Task: estimate the non-SCC DFTB+LJ (tight binding) result for C30H18 (C2/c) (at 2 GPa).
Answer: reciprocal of the direction-averaged inverse hole effective mass 9.108 m_e

Q: What does LDA give for tetragonal MgBeSi2As4 (I-4) (-1% equibiaxial strain in (001))?
A: The reciprocal of the direction-averaged inverse hole effective mass is 0.245 m_e, the strain energy is 1.469 meV per atom and the mean biaxial stress (tension positive) is -1.118 GPa.